Calculated properties

formula, space group, case, theory, remark, work function [eV]
V9Ir, #12, "(100) surface plane, 12.0 Å film", r²SCAN, -, 3.83
LaPt2Zn2, I4/mmm, "(100) surface, 6.0 Å film", HISS, doubtful, 3.78